Simulation summary

rev-vdW-DF2 gives Nb in place of one Pd atom 1.9 Å below the Pd(100) surface a height of Nb relative to the top atomic plane of the clean surface of -1.85 Å, an off-site displacement of Nb of 0.08 Å, a closest niobium–palladium contact distance of 2.69 Å, a Nb Bader charge of 1.51 e and a largest host-lattice atomic displacement u_max of 0.05 Å. DD-RSH-CAM gives Al on Sb's site in stibnite Sb2S3 in Pnma (on the 4c site with 5 S neighbours at a mean 2.70 Å) (remark: a charge may not be stable; a lower state may be missing) a transition level (0/2-) above Ev of 1.55 eV and a transition level (0/2-) below Ec of 0.26 eV. PW6B95-D3(BJ)//ωB97X-D3(BJ) gives the metathesis reaction MoO(CH3)Cl3 + Al(CH3)3 → MoO(CH3)2Cl2 + Al(CH3)2Cl in the gas phase (remark: not checked against measurements) a ΔrH(298 K) of -70.2 kJ/mol. r2SCAN gives a Ga atom (bonded to 5 O; 3.89 Å from the defect) at an O vacancy holding one H (charge +1; as H on metal; the missing O was bonded to 2 Ga and 1 Zn; nearest metals Zn at 1.6 Å, Ga at 1.7 Å, Ga at 3.1 Å, Ga at 3.1 Å and Ga at 3.3 Å) in In-Ga-Zn oxide (amorphous, 1:4:1 metal atomic ratio) (remark: not checked against measurements; a learned potential made the glass; without the cell's charged background, about 0.2 eV higher per unit of positive charge; with the core hole its sign may differ) an initial-state Ga 1s core-level binding energy shift relative to the Ga average in the defect-free film of -0.30 eV and an initial-state contribution to the Ga 1s binding energy shift, referenced to the same atom with no defect present of -0.09 eV. r2SCAN+rVV10 predicts that the ligand transfer F* + TiCl4 → Cl* + TiFCl3, which hands Cl to a top Sc atom (originally bonded to 5 F; already with 1 Cl in place of as many F) on ScF3(100) at its fivefold site (cell area 1.62 nm²) (remark: this method missed its lab check on barriers; a higher saddle may lie on the way; a lower path may exist; other bonds change too; the products lie above the transition state; the saddle covers only part of the step) has a reaction barrier with respect to the adsorbed reactant of 0.09 eV, a ΔETS (relative to the separated reactants) of -1.17 eV and an Ea,overall (largest rise from any state to a later one, incl. desorption) of 1.64 eV. RPBE//rev-vdW-DF2 predicts that the reaction Ta(CH3)3Cl2* → Ta(CH3)2Cl2* + CH3* on Si-terminated TaSi2(10-12) precovered with 13.8 H per nm² (1.53 nm² cell) (remark: the surface itself rearranges; it binds differently on the clean surface) has a coverage-induced shift of the transition-state energy from its clean-surface value, both relative to the gas phase of 0.54 eV. PBEsol predicts that the band of the C-H stretch of CH2 bonded to C and two Ru (the higher in wavenumber of 2 such; 2 modes per cell) at the reacting site after the step Et* → CH2=CH2* + H* (earlier: Et is adsorbed alone) on uncovered (0001) face of ruthenium (simulation cell of 1.0 nm²) (remark: not checked against measurements; the product may have lower forms) has an IR intensity per cell with the field normal to the surface of 0.1 km/mol. DD-RSH-CAM gives Ir(B) in zinc-blende BP in F-43m, cubic (remark: spin-orbit coupling matters here, and is left out; less sure for a partly filled d or f shell) a double donor level (2+/+) above Ev of 0.34 eV, a double donor level (2+/+) below Ec of 1.62 eV, a donor level (+/0) above Ev of 0.85 eV and a donor level (+/0) below Ec of 1.10 eV. binary-encounter-Bethe (BEB) theory on G0W0 levels//ωB97X-D3(BJ) predicts that gaseous Sb(OH)(OiPr)2 (name: hydroxodiisopropoxoantimony) (remark: not checked against measurements) has a total ionisation cross section σ_ion for 10 eV electrons of 0.0186 Å², a total ionisation cross section σ_ion for 12 eV electrons of 0.637 Å², a total ionisation cross section σ_ion for 15 eV electrons of 3.07 Å², a total ionisation cross section σ_ion for 20 eV electrons of 8.94 Å², a total ionisation cross section σ_ion for 30 eV electrons of 17.7 Å² and a total ionisation cross section σ_ion for 50 eV electrons of 25.2 Å². HSE06 ΔSCF on r2SCAN geometries gives an O atom (neighbours Ga at 1.84 Å (which has 4 O), Ga at 1.84 Å (5 O), Zn at 2.05 Å (4 O)) in amorphous GaZnO_x (Ga/Zn = 2/1) (defect-free quenched configuration #5) (remark: not checked against measurements; a learned potential made the glass) an O 1s BE shift vs. mean O BE of the defect-free film of 0.04 eV. harmonic transition-state theory on optB88-vdW//rev-vdW-DF2 predicts that the reaction Sc(Me-amd)Cp2* → Sc(cyclo[CCHCHCHCH])(Me-amd)(Cp)* + H* on Al/Sc-terminated Al3Sc(111) precovered with 2.0 (Cp) per nm² (2.03 nm² cell, Me-amd: N,N'-dimethylacetamidinate) (remark: the same calculation in rev-vdW-DF2 missed its lab check on clean surfaces' barriers; may be too fast, as any rise to the separated fragments isn't counted) has a decadic logarithm of the forward rate coefficient in s⁻¹ at 200 °C of 0.5, a decadic logarithm of the forward rate coefficient in s⁻¹ at 300 °C of 2.5 and a decadic logarithm of the forward rate coefficient in s⁻¹ at 400 °C of 3.9. r2SCAN+rVV10 predicts that a surface Si atom (bonded to 4 Si; 1.0 Å below the adsorbate-free surface's top heavy atom) beside reacted AlMe2Cl (split into CH3AlCl (on Si) and CH3 (on Si)) on bare Si(111), with adatoms and rest atoms (2×2) (coverage 0.65 per nm²) (remark: the real surface's full reconstruction is left out; other products may be lower) has a smallest bond length d(Si–Si) of 2.38 Å and a maximum bond distance r_max(Si–Si) of 2.56 Å. PBEsol ΔSCF on r2SCAN+rVV10 geometries predicts that a C atom (bonded to O and S, and to 2 Mo of the surface) of intact adsorbed COS on uncovered (110) face of molybdenum (surface coverage 0.89 nm⁻²) (remark: its lab check passed, but had no case like this; partly dissociated, with a bond stretched by over 18%; at best metastable, as a reacted form is lower) has a C 1s binding energy (referenced to the Fermi level, calibrated to one measured line) of 285.05 eV. HSE06 gives B on Si's site next to B on Si's site in 3C-SiC in F-43m (3C polytype, charge -1, spin 1/2, about Cs symmetry, nucleus: C with 1 B at 1.79 Å and 3 Si at 1.88 Å, 2.72 Å from the atom with the most spin) a ¹³C hyperfine tensor eigenvalue with the smallest absolute value of 38.8 MHz, a middle principal component of the carbon-13 HFC tensor (ordered by magnitude) of 39.0 MHz, a largest-magnitude principal component of the carbon-13 HFC tensor of 58.1 MHz and a core contribution to A_iso(¹³C) of -6.29 MHz. ωB97M-V/C-PCM//B3LYP-D4 gives the aqueous cleavage of the Si-H bond of Si(SiH3)2(OH)-H (a cluster model of silicon) by water (helped by NH3) (3 further explicit waters, etchant at 1 mol/L, associative path) (remark: this method missed its lab check; in ωB97M-V/SMD it lies below a neighboring minimum, so is no barrier from that side) a free energy of the H-transfer transition state TS3 relative to the isolated reactants at 25 °C of 65.1 kJ/mol. r2SCAN+rVV10 gives the etch step (*O)SiF3 + HF(g) + HF(g) → *OH + HF(g) + SiF4(g) (HF breaking the last Si-O back bond, with a second HF as the proton's relay; once the site has reacted with 1 HF) on α-quartz SiO2(0001) with 9.7 geminal silanols per nm² (1.44 nm² cell) (remark: other bonds change too; the saddle covers only a later part of the step) a change in zero-point energy from the adsorbed state to the transition state of -0.05 eV and a change in zero-point energy from the separated reactants to the transition state of 0.12 eV. PBEsol gives a 4-atom Mo cluster on bare monoclinic WO3(001) (unreacted with the surface) (remark: the same calculation in r2SCAN+rVV10 missed its lab check; an atom lies within the surface; may include a change of the surface itself; the two forms lie at unlike depths, so it's no preference of shape) an energy change on going from the flat-lying to the heaped or upright form of 0.76 eV. r2SCAN ΔSCF on r2SCAN+rVV10 geometries predicts that a surface As atom (bonded to 3 Ga, and to C of the adsorbate; 0.5 Å below the adsorbate-free surface's top heavy atom) beside intact adsorbed hexafluorobutadiene on clean GaAs(110) surface (surface coverage 0.74 nm⁻²) (remark: its lab check passed, but had no case like this; its calibration, in a metal, may not carry over) has an As 3d5/2 core ionization energy (relative to the vacuum level of the surface with no adsorbate, calibrated using one experimental peak) of 46.44 eV. harmonic transition-state theory on rev-vdW-DF2 gives the reaction Co(tmeda)Cl2* + AlCl3* → Co(tmeda)Cl* + AlCl4* on Al/Co-terminated CoAl(110) (tmeda: tetramethylethylenediamine) (remark: this method missed its lab check on barriers; a bond is so stretched that an adsorbate may be little more than its pieces; the program warned about an electronic state; only an estimate, as no saddle converged; further bonds break past the saddle) a log10 of the reverse rate coefficient in s⁻¹ per surface site at 300 °C, for unit coverages of the reacting species of -0.7. DD-PBE0 on HSE06 geometries predicts that Nb on Hf's site next to Si on Hf's site in monoclinic HfO2 in P21/c (charge 0, spin 1/2, about C1 symmetry, nucleus: Nb with 7 O at 2.01 to 2.27 Å, part of the defect and with the most spin) (remark: transition-metal guests' couplings missed their lab check; the orbital term is left out, and may be large) has an axial part (A∥ − A_iso)/2 of the niobium-93 hyperfine tensor of -105 MHz. r2SCAN predicts that Mo5Si3 in I4/mcm, tetragonal (W5Si3-type crystal, [1-11] shear loading on (110), cell otherwise free to relax) has a shear-induced dilatation at 1.4% shear strain of 0.0 %, a shear-induced dilatation at 3.5% shear strain of 0.1 %, a shear-induced dilatation at 7% shear strain of 0.3 %, a shear-induced dilatation at 10.5% shear strain of 0.7 %, a shear-induced dilatation at 14% shear strain of 1.2 % and a shear-induced dilatation at 17.5% shear strain of 1.9 %. rev-vdW-DF2 predicts that an ordered monolayer of the carboxylic acid C12H24O3 (R-COOH → RCOO* + ½ H2, R = 11-hydroxyundecyl) on bare Rh(111) (5.36 molecules per nm², 1 per cell) (remark: this kind of calculation missed its lab check; such changes were mostly too negative) has a ΔΦ of -2.11 eV. rev-vdW-DF2 gives atomic H on the Pt(111) surface (the most weakly bound atom of an adsorbed layer of 10.6 H atoms/nm² (5 per cell), with the others left on the surface, most stable site) a lowest of the three vibrational frequencies of H (host atoms fixed) of 393 cm^-1, a vibrational wavenumber of H in the frozen host (intermediate mode of three) of 444 cm^-1 and a H local vibrational mode (LVM) frequency, highest of three, host frozen of 2195 cm^-1. harmonic transition-state theory on r2SCAN+rVV10//rev-vdW-DF2 gives Si3H8* → SiH3SiHSiH3* + H* on the Ni-terminated (100) surface of δ-Ni2Si (b < a < c setting) with 2.9 CH2CHCH2/nm² preadsorbed (A = 1.05 nm²) (remark: the same calculation in rev-vdW-DF2 missed its lab check on clean surfaces' barriers; the layer rearranges into a higher form than its reference, and a lower one may exist) a base-10 logarithm of the reaction probability per incident gas molecule at 300 °C, if not blocked by the layer of 0.0. r2SCAN+rVV10 with HSE06 band edges gives Pb on As's site in As2Se3 in C2/m (on the 4i site with 3 Se neighbours at a mean 2.47 Å, with the pure elements as reservoirs) (remark: not checked against measurements) a defect formation energy with EF halfway between the VBM and CBM of -0.91 eV and an equilibrium charge state for a mid-gap Fermi level of -1 e. r2SCAN with semicore states gives a Ga atom (bonded to 4 O at 1.79 to 1.90 Å) in amorphous GaZnO_x (Ga/Zn = 1/2) (defect-free quenched configuration #6) (remark: such values missed their lab check; a learned potential made the glass) a NQCC C_Q for Ga-71 of -21.4 MHz. RPBE at r2SCAN's lattice predicts that the P(Te)–Cl(Te) center in ZnTe (charge 0, Cs symmetry, local vibrational mode: the 2nd highest of 9) has a harmonic frequency calculated in the 64-atom host supercell with one k-point of 346 cm^-1. rev-vdW-DF2//r2SCAN+rVV10 gives the etch step *AsH + HF(g) → F (on 1 Ga) + *AsH-H (HF splitting its H-F bond; once the site has reacted with 1 HF) on pristine In0.5Ga0.5As(110) (in-plane cell area of 1.46 nm²) (remark: not checked against measurements; a lower path may exist; the alloy is an ordered stand-in) a reaction barrier measured from the adsorbed initial state of 1.33 eV, a ΔETS vs. isolated reactants of 0.37 eV and a reverse barrier of 0.33 eV. RPBE//rev-vdW-DF2 gives H* on Si-terminated Mo3Si(110) pre-covered with 17.7 H nm⁻² (A = 1.35 nm²) (remark: the same calculation in rev-vdW-DF2 missed its lab check on clean surfaces; the layer rearranges into a higher form than its reference, and a lower one may exist; an adsorbed state may be short-lived; the search may have missed a lower arrangement of the layer) a formation energy with H2(g) as the reference state of 0.11 eV and a ΔΔE_ads vs. clean surface (positive = weaker binding) of 0.05 eV. r2SCAN predicts that amorphous indium magnesium oxide (In:Mg = 5:1 in atomic ratio) with interstitial hydrogen (N = 145 atoms, sample 6, EF − E_CBM = 0, with respect to ½H2) (remark: a learned potential made the glass; not checked against measurements) has a minimum formation energy among the sites for charge +1 of -1.80 eV and a formation energy E_f at the most favorable site for charge -1, with the -1 state restricted to the hydride of 1.31 eV. HSE06 on r2SCAN geometries gives an O atom (bonded to 2 In and 2 Ga; 2.76 Å from the defect) at an O vacancy holding one H (charge -1; as H on metal; the missing O was bonded to 3 In and 1 Zn; nearest metals In at 2.1 Å, In at 2.1 Å, In at 2.4 Å, Zn at 2.4 Å and Zn at 3.0 Å) in InGaZnO4 in the amorphous state (remark: such values missed their lab check; a learned potential made the glass; it may ionize in a larger cell; metals trap two of the electrons, and in HSE06 such forms are almost never as stable as charge +1) an electric quadrupole coupling constant C_Q of the O-17 nucleus of 3.28 MHz. r2SCAN gives La diffusing by the vacancy mechanism in Ni2Al3 in P-3m1, trigonal (at a Ni lattice site with a paired Ni vacancy, rich limits bounded by the pure elements or by spontaneously forming vacancies, no competing compounds included) (remark: this method missed its lab check; an upper bound; diffusion in real samples may be far faster) an activation energy of diffusion with equilibrium vacancies, Ni-rich of 4.10 eV and an activation energy of diffusion with equilibrium vacancies, Al-rich of 2.50 eV.